Calculated properties

## orthorhombic Ti2FeO5 (#63), (001) surface plane, 5.0 Å thick film
r2SCAN+rVV10 results
computed band gap: 0.83 eV

## Ba2MnSi3 (Fmmm)
HSE06 results
magnetic moment: 0.70 μB/atom

## kesterite-type ZnCu2GeS4, Sn replacing Zn, site fraction 1/5
r2SCAN results
substitution energy: 2.54 eV

## orthorhombic Rh2Sb (#62), neutral Rh vacancy (site 2 of 2), rhodium-rich, 24 atoms/cell
PET-MAD-S 1.6 (machine-learned potential) results
formation energy: 0.60 eV

## RhCo2 (P4/nmm), (100) surface, 6.5 Å film
HSE06 results
remark: doubtful: it includes the strain energy of another functional's geometry
surface energy: 2.11 J/m2

## Ti2Ni2Ag (P4/mbm), Nb substituting for Ti, 1 in 12
r2SCAN results
substitution energy: 0.68 eV

## monoclinic Se8Te3O (#5)
rev-vdW-DF2 results
density: 5.289 g/cm³
mean distance to the nearest neighbour: 2.374 Å
lattice constant a: 10.22 Å
lattice constant b: 8.595 Å
lattice constant c: 7.365 Å
β of the conventional cell: 90.07 °

## triclinic V4O2HF7 (#1)
PET-OMat-S (machine-learned potential) results
bulk modulus: 62 GPa

## AgSb2Te4 (R-3m)
optB88-vdW results
density of states within about 0.2 eV of the Fermi level: 0.591 states/eV per atom

## orthorhombic CaGe2O5 (#55), C replacing O (site 3 of 4), site fraction 1/20
PBEsol results
substitution energy: 7.03 eV

## triclinic Al4Sc4SO11 (#1), intermediate defect pair
r2SCAN results
interaction energy of the pair (negative for attraction): -0.695 eV

## tetragonal Pd3Pt12Cr (#123), Fe replacing Pt (site 2 of 5), x_Fe = 8.33%
rVV10 results
density of states within about 0.4 eV of the Fermi level: 1.182 states/eV per atom
spin polarisation near the Fermi level: 7.13 %
net spin moment of the cell: 7.865 μB
largest spin moment on one atom: 3.184 μB

## trigonal Ni8Co3Fe (#162), Cu replacing Ni (next to 3 Fe and 9 Ni), site fraction 1/24
r2SCAN results
substitution energy: 0.27 eV

## Ti2MoC2Si (P63mc), neutral C vacancy (next to 6 Ti), 48-atom cell, from the pure elements
LDA results
remark: doubtful: it includes the strain energy of another functional's geometry
formation energy: 2.16 eV

## hexagonal ZnTa4C2P (#187), Si replacing C, site fraction 1/8
PBEsol results
density of states within about 0.4 eV of the Fermi level: 0.323 states/eV per atom

## monoclinic Sc3Te2Se2 (#12)
HSE06 results
remark: doubtful: it includes the strain energy of another functional's geometry
formation energy: -1.68 eV/atom

## CaRu2O6 (P-31m)
SevenNet-0 (machine-learned potential) results
formation energy: -1.44 eV/atom

## CaAs2 (P21/m)
PBEsol results
volume: 22.0 Å³/atom

## YRu4P2 (P42/mnm), (001) surface, 5.6 Å film
vdW-DF2 results
remark: doubtful: it includes the strain energy of another functional's geometry
surface energy: 1.66 J/m2

## monoclinic Ga7W4Ta2B (#5)
r2SCAN results
mean distance from B to its 2 nearest neighbours: 2.321 Å
mean distance from Ga to its 2 nearest neighbours: 2.530 Å

## tetragonal Ti2HfC3 (#139)
r2SCAN results
lattice constant a: 3.152 Å
lattice constant c: 13.29 Å

## tetragonal VBa2S4 (#139), (100) surface plane, 11.5 Å thick film
PBEsol+DMFT results
computed band gap: 0.00 eV

## CdZn3Se2Te2 (Cm), (010) surface, 4.2 Å film
HSE06 results
computed band gap: 3.41 eV

## MgTiAuAg (F-43m)
MACE-MPA-0 (machine-learned potential) results
volume: 17.5 Å³/atom

## tetragonal SnRh2Y (#123), neutral Sn vacancy, 32 atoms per supercell
PBEsol results
density of states within about 0.4 eV of the Fermi level: 0.434 states/eV per atom

## orthorhombic MgBa2S2Br2 (#69)
PBEsol results
volume: 28.3 Å³/atom

## Ti3GaN (P4/mbm)
r2SCAN+SOC results
density of states within about 0.2 eV of the Fermi level: 0.701 states/eV per atom

## SrTiNiAs2 (I-4m2)
PBEsol results
elastic constant C33: 86.34 GPa
elastic constant C44: 28.79 GPa
Poisson's ratio (Hill average): 0.306
longitudinal speed of sound in a polycrystal: 4.433 km/s
transverse speed of sound in a polycrystal: 2.342 km/s
elastic Debye temperature: 289.4 K

## Bi2InSbTe6 (Imm2), (010) surface, 12.7 Å film
BEEF-vdW results
remark: doubtful: it includes the strain energy of another functional's geometry
surface energy: 0.14 J/m2

## cubic MoV (#227)
PET-OMat-S (machine-learned potential) results
volume: 14.6 Å³/atom

## PtAuAl4 (P4/mmm)
SCAN results
density of states within about 0.4 eV of the Fermi level: 0.351 states/eV per atom

## orthorhombic AuZr3C (#63), (110) surface plane, 6.5 Å thick film
r2SCAN results
mean distance to the nearest neighbour: 2.310 Å
distance between the film's outermost nuclei: 5.390 Å
shortest distance between two atoms: 2.077 Å